Computed values

Pd4Al9O16 (space group P-3m1) was studied in r2SCAN, where its net spin moment equals 0.02 Bohr magnetons per atom.
Within r2SCAN, ZrWSi (space group P4/nmm) is found to have a net spin moment of 0.00 Bohr magnetons per atom.
Within r2SCAN, Ti4Ni2O (space group R3m) (remark: the magnetic order is undecided) is found to have a net spin moment of 0.37 Bohr magnetons per atom.
Within PBEsol, Lu4Nb5Mo3Ga6C6 (space group Cm) is found to have a net spin moment of 0.00 Bohr magnetons per atom.